Crystal, Symmetry, System, Functional, Remark, Result
"hydroxylated monoclinic-phase HfO₂ (-111), OH site density 2.3 per nm² terminal plus 2.3 per nm² bridging", -, "reaction O-H* + O-Hf(NEt2)3* → (O)2Hf(NEt2)2* + HNEt2 (later ligand exchange; following O-H* + Hf(NEt2)4 → O-Hf(NEt2)3* + HNEt2; the grafted Hf is bonded to two O of the surface), 1.31 nm² surface cell", r2SCAN+rVV10, -, Bader charge of the reacting O atom at the transition state -1.31 e; Bader charge of the reacting H atom at the transition state 0.56 e; Bader charge of the reacting N atom at the transition state -1.23 e
clean Ru(0001), -, "trimethylamine adsorbed, 1.01 nm² supercell", transition-state theory on rev-vdW-DF2//r2SCAN+rVV10, this method missed its lab check on desorption, Arrhenius Ea for molecular desorption at 250 °C 1.19 eV; log10 of the first-order rate constant for molecular desorption in s⁻¹ at 150 °C 2.8; log10 of the first-order rate constant for molecular desorption in s⁻¹ at 250 °C 5.5; log10 of the first-order rate constant for molecular desorption in s⁻¹ at 350 °C 7.3; log10 of the first-order rate constant for molecular desorption in s⁻¹ at 450 °C 8.6
monoclinic P21/c Hf₀.₅Zr₀.₅O₂ with 12.5% cation-site Er doping and 3.12% of O sites vacant for charge compensation, -, "fully relaxed Hf₁₄Zr₁₄Er₄O₆₂ supercell, one special quasi-random structure", r2SCAN+rVV10, -, average AIM (Bader) charge of Er 2.21 e; average AIM (Bader) charge of Hf 2.71 e; average AIM (Bader) charge of Zr 2.68 e; average AIM (Bader) charge of O -1.36 e
vacant O site near the interface of SiO₂ on both polar faces of Al₀.₂₅Ga₀.₇₅N, -, "1.0 Å into the amorphous SiO2 from interface 1, the metal face, (0001), of Al0.25Ga0.75N against SiO2, total charge 0, reaction: the O vacancy + H2 → 2 H on its cations", HSE06 + transition-state theory with a kT/h prefactor, one path at one site in one model; not checked against measurements, log10(k_rev/s⁻¹) with zero-point energy correction at 125 °C -3.5; log10(k_rev/s⁻¹) with zero-point energy correction at 400 °C 3.4
As in place of one N atom 2.1 Å below the TiN(100) surface, -, -, r2SCAN+rVV10 on rescaled rev-vdW-DF2 geometries, the same calculation in rev-vdW-DF2 missed its lab check on pure metals, "substitution energy (As taken from gaseous AsH3 minus 3/2 H2, N returned to gaseous NH3 minus 3/2 H2) 4.84 eV"
amorphous InGaZnO4 of low density (5.53 g/cm³), -, "In atom (with a share of the trapped electrons; neighbours O at 2.16, 2.18, 2.18 and 2.34 Å; nearest metal Zn at 2.57 Å; 2.91 Å from the defect) at interstitial H (charge -1; as a hydroxyl; nearest metals Ga at 2.4 Å, Zn at 2.5 Å, Ga at 2.7 Å, In at 2.9 Å and Zn at 3.0 Å)", r2SCAN meta-GGA, "not checked against measurements; a learned potential made the glass; metals trap two of the electrons, and in HSE06 such forms are almost never as stable as charge +1; includes a lasting rearrangement of the glass; without the cell's charged background, about 0.2 eV higher per unit of positive charge; with the core hole its sign may differ", "In 1s BE shift (initial state only) vs. mean In BE of the defect-free film -0.29 eV; In 1s binding energy shift in the initial-state approximation, relative to the same atom without the defect -0.15 eV"
an O vacancy near the interface of amorphous SiO2 on amorphous InGaZnO4, -, "5.9 Å into the amorphous SiO2 from interface 2, total charge 0, reaction: Si-Si + HF → Si-F + H-Si", r2SCAN+rVV10 + transition-state theory with a kT/h prefactor, one path at one site in one model; may include a change elsewhere in the stack; not checked against measurements, log10(k_rev/s⁻¹) with zero-point energy correction at 125 °C -12.1; log10(k_rev/s⁻¹) with zero-point energy correction at 400 °C -1.6
"one K atom on free-standing monolayer 1H-MoS2 with a 21.8° tilt boundary of pentagons and heptagons, with Mo-Mo bonds", -, -, rev-vdW-DF2 on r2SCAN+rVV10 geometries, not checked against measurements, trans-sheet penetration energy barrier measured from the as-landed position 7.60 eV
ZrAl3, I4/mmm, "(101) surface, outer planes as cut: Al/Al/Al/Zr at depths of 0.0/0.5/1.0/1.5 Å, axes: 4.0 × 4.0 × 17.3 Å", r2SCAN+rVV10//rev-vdW-DF2, not checked against measurements, surface formation energy (at mid-range chemical potentials) 2.11 J/m2
MnP-type NiSi with S substituted on Ni sites at the (011) twin boundary, -, one solute per 0.66 nm² of boundary area, DFT (PBEsol), not checked against measurements, "solute binding energy at the most stable site relative to a substitutional site in bulk NiSi, negative if bound -0.25 eV"
gaseous FeS2, -, name: iron disulfide, PBE0-D3(BJ)//ωB97X-D3(BJ), not checked against measurements; a ground state's spin is unsure, first vertical ionization energy 9.19 eV; adiabatic ionization energy (rearranged cation) 7.05 eV; EA (vertical) 3.20 eV; adiabatic electron affinity Eea 3.56 eV
amorphous indium zinc oxide (1:2 In:Zn) with one O replaced by N, -, "on a fourfold-coordinated O site with Zn (1.92, 1.99, 2.08 Å) and In (2.10 Å) neighbors in the pristine host", HSE06 hybrid DFT, "a learned potential made the glass; not checked against measurements, and a related check on crystals missed; one site in one model", E(+/-) - E_VBM 1.66 eV
non-crystalline In–Ga–Zn oxide with [In]:[Ga]:[Zn] = 3:1:2, -, "In atom (bonded to 5 O; to 6 O without the defect; 3.38 Å from the defect) at interstitial H (charge +1; as a hydroxyl; nearest metals In at 2.4 Å, In at 2.6 Å, In at 2.8 Å, In at 2.9 Å and In at 3.4 Å)", LAK on r2SCAN geometries, "such values missed their lab check, which had only other elements; a learned potential made the glass", C_Q (e²qQ/h) of ¹¹⁵In 203 MHz
clean Mo(110), -, "reaction NH2* → NH* + H* (ligand's decomposition on a metal; following NH3 → NH2* + H), 1.12 nm² surface cell", RPBE//r2SCAN+rVV10, -, "ΔE‡ 0.63 eV; reverse barrier height Eb,rev 1.37 eV"
gas-phase reaction Si(OMe)3(dmp) → Si(OMe)3 + dmp, -, dmp: 3-dimethylaminopropyl, r2SCAN-D4//PBE0-D3(BJ), not checked against measurements, ΔH_diss(298 K) of the bond 358.3 kJ/mol
alpha-quartz germanium dioxide, -, iron at the germanium position (Fe_Ge), r2SCAN meta-GGA, -, "nearest-neighbour Fe–O distance, charge state +2 1.66 Å; Fe displacement from the ideal lattice site, charge state +2 0.06 Å; nearest-neighbour Fe–O distance, charge state +1 1.71 Å; Fe displacement from the ideal lattice site, charge state +1 0.01 Å; nearest-neighbour Fe–O distance, charge state 0 1.76 Å; Fe displacement from the ideal lattice site, charge state 0 0.08 Å"